DFT results

Crystal  Space group  Case  Theory  Remark  Result
TiC  #225  Ti lattice sites left vacant at random, c = 12.0/100 per lattice site, or 24% relative to Ti sites only  r2SCAN on PBEsol geometries  many defects may have changed form on relaxing; some light atoms bonded to each other; not fully relaxed  DOS at E_F 0.26 states/(eV atom)
NiAl  #221  substrate-free layer, 1.07 nm thick, parallel to the (111) plane, 13 atomic layers, Al-terminated on both sides, ordered F adlayer of 7.1 atoms/nm² on the top surface  RPBE on rescaled r2SCAN geometries  -  density of states at the Fermi energy per conductor atom 0.449 states/(eV atom)
Nb  #229  substrate-free layer, 1.15 nm thick, parallel to the (111) plane, 12 ML thick  DFT (r2SCAN)  magnetic here, unlike the bulk, perhaps spuriously; functionals differ widely on its moments  DOS at E_F 0.874 states/(eV atom)
NiSi  #62  random substitution of nickel by silicon, c = 6.2/100 per lattice site, or 12% relative to Ni sites only  LDA on PBEsol geometries  a cell changed shape, which a film might not allow  DOS at E_F 0.34 states/(eV atom)